Calculated properties

[RPBE//rev-vdW-DF2] HCl* → Cl* + H* on Si-terminated NbSi2(10-12) (remark: not checked against measurements): reaction energy with each species adsorbed separately = -1.36 eV
[rev-vdW-DF2] *N2H4 → *NH2NH + *H over Mo(110) (remark: not checked against measurements): reaction energy with each species adsorbed separately = -1.25 eV